Calculated properties

crystal, symmetry, system, theory, electronic DOS in a window of about ±0.4 eV centered on the Fermi energy [states/eV per atom]
YSc2InN (yttrium scandium indium nitride), P4/mmm, "neutral Y antisite on the Sc site (Y_Sc), supercell of 30 atoms", WC, 0.473
intermetallic In5Al, Cmmm, "neutral vacancy on the In sublattice (V_In) (site 3 of 3), supercell of 36 atoms", DFT-PBEsol, 0.470
Nb2C (niobium carbide), P-3m1, "As substitutional on Nb (As_Nb), 1 in every 18 substituted", DFT-HSE06, 0.267
Sr4Pt3P (strontium platinum phosphide), Pmm2, "Na substitutional on Sr (Na_Sr) (next to 4 P and 3 Pt), 1 in every 16 substituted", GAM, 0.350